Calculated properties

When a Cl interstitial defect in ferroelectric lithium metaniobate (No. 161) is calculated with HSE06 (remark: the guest may have taken a host atom's site; this charge state isn't settled), the dNN(Cl–O) at q = +5 is 1.49 angstrom, the dNN(Cl–O) at q = +3 is 1.59 angstrom and the dNN(Cl–O) at q = +1 is 1.66 angstrom.
We ran harmonic transition-state theory on RPBE//rev-vdW-DF2 on the reaction CNH* → NH* + C* on Ru(0001) and found that its log10 of the forward rate constant in s⁻¹ at 200 °C is 1.3, its log10 of the forward rate constant in s⁻¹ at 300 °C is 3.3, its log10 of the forward rate constant in s⁻¹ at 400 °C is 4.7 and its log10 of the site-normalized backward rate constant in s⁻¹ at unit coverages, 300 °C is -3.1.
When Se on N's site in β-Si3N4 (P63/m) (2c (on the threefold axis) N site, charge +1, no free-carrier scattering, 1e20 defects/cm³, 300 K, relaxation-time approximation) is calculated with HSE06 (partly with r²SCAN force constants) + T-matrix and Boltzmann transport (remark: the same calculation in r2SCAN missed its lab check on dopants that give free carriers; the defect's scattering is probably a little low; this method makes the pure crystal's conductivity far too high), the upper cutoff frequency for 50% of the cumulative phonon thermal conductivity is 4.2 THz and the MFP at the 50% point of the phonon thermal conductivity accumulation function is 110 nm.
When BaNiSn3 (No. 107) (r2SCAN structure) is calculated with PBEsol, the Fermi velocity averaged over the Fermi surface is 6.78 ×10⁵ m/s.
When the reaction Si-H* + Ru(C6H6)(chd) → Si-Ru(C6H6)(chd·H)* (Ru(C6H6)(chd) = (benzene)(1,3-cyclohexadiene)ruthenium) on H/Si(100)-(2×1) at one H per dimer atom (1.18 nm² cell) is calculated with rev-vdW-DF2//r²SCAN+rVV10 (remark: r2SCAN+rVV10 missed its lab check on barriers; a lower path may exist), the transition-state energy relative to the adsorbed state is 1.37 eV and the ΔETS (vs. separated reactants) is 0.82 eV.
We ran ωB97M(2)//PBE0-D3(BJ) on the gas-phase reaction YCl3 → YCl2 + Cl (remark: not checked against measurements) and found that its bond strength as the dissociation enthalpy at T = 298 K is 507.1 kJ mol⁻¹.
We ran HSE06 on r²SCAN geometries on InAs (F-43m) with Sn on 3.7% of the In sites (6.6×10²⁰ cm⁻³) (periodic array of neutral dopants, at the undoped r2SCAN+rVV10 lattice, no spin-orbit coupling) (remark: not checked against measurements) and found that its band velocity at EF normalised to the undoped value after correction for band folding by the dopant array is 0.99, its fraction of spectral weight remaining in the unfolded band at the Fermi surface (FS) is 84 %, its contribution of tin orbitals to the band on the Fermi surface (FS) is 6.6 % and its fraction of the band on the replaced host atom prior to doping, at the Fermi surface is 2.2 %.
We ran rev-vdW-DF2 on r²SCAN+rVV10 geometries on one HF molecule in amorphous Si36F8O68 representing fluorosilicate glass (SiOF) with 7 at.% F (at one cell's lowest site, centred 2.76 Å from the nearest atom of the undisturbed glass, closest contact H to O 1.72 Å) (remark: not checked against measurements; the glass is a bond-switching model) and found that its incorporation energy relative to the isolated gas species (negative if bound) is -0.44 eV.
We ran PBEsol ΔSCF on r²SCAN geometries on a C substitutional on Al paired with a Ga substitutional on Al in α-aluminum(III) oxide (No. 167) (charge +1, atom: Ga with 6 O at 1.81 to 2.35 Å, part of the defect) (remark: such values missed their lab check, which had only other elements) and found that its Ga 2p core-level binding energy shift relative to substitutional Ga on the Al site in charge state 0 is 0.37 eV.
We ran r²SCAN+rVV10//rev-vdW-DF2 on the reaction CH3C(C)O* → CH3CC* + O* on Cu(111) (remark: the same calculation in rev-vdW-DF2 missed its lab check) and found that its Ea from the adsorbed reactant is 1.06 eV.
We ran optB88-vdW//rev-vdW-DF2 on the reaction AlH2(acac)* → AlH(acac)* + H* on Ni(111) (acac: acetylacetonate) (remark: this method puts whole depositions too far uphill; a bond is so stretched that an adsorbate may be little more than its pieces; a pose with a barely broken bond is lower) and found that its energy of reaction with all species adsorbed separately is -0.86 eV.
We ran r²SCAN+rVV10 on wurtzite AlN containing 8.33 at.% gadolinium relative to total cations ((0001) film at -1% biaxial strain, one quasi-random Al44Gd4N48 cell, uniform polarization reversal through the layered hexagonal structure) (remark: not checked against measurements) and found that its switching barrier Eb is 500.6 meV per formula unit and its E_reversed − E_initial (dopants fixed in place) is 0.8 meV per formula unit.
When the undissociated 60° dislocation in GaSb (gallium(III) antimonide) (No. 216) (Burgers vector 1/2⟨110⟩, line along ⟨110⟩, glide plane (111), core structure: glide set, with a 5/7 ring and a single period, dipole array with cores 21 Å apart) is calculated with r²SCAN (remark: the same calculation in HSE06 missed its lab check), the E_HOMO − E_VBM(bulk) over both dislocation cores, with bulk Eg = 0.42 eV is 0.12 eV and the LUMO energy above the bulk valence-band edge, both cores considered, with a bulk bandgap of 0.42 eV is 0.27 eV.
We ran PBEsol on the band of the rock of PH2 bonded to Ge (one mode per cell) at the reacting site after the step PH3(g) → PH2* + H* (at two bonded surface atoms (bare Ge and bare Ge)) on otherwise hydrogen-terminated Ge(110) surface (1.4 nm² cell) (remark: the product may have lower forms) and found that its wave number (harmonic) is 643 cm^-1.
We ran ωB97M-V//ωB97X-D3(BJ) on the unimolecular decomposition of the free BH(CO) cation to H + B(CO)⁺ (remark: not checked against measurements) and found that its dissociation energy at 0 K is 3.71 eV.
When C migration by the interstitial mechanism in ZrN (Fm-3m) (at rest C takes a site of N and pushes that atom out) is calculated with PBEsol on rescaled r²SCAN geometries (remark: not checked against measurements), the 3D migration energy barrier Em without zero-point correction is 2.19 eV and the Em for 3D diffusion (incl. r2SCAN ZPE) is 2.16 eV.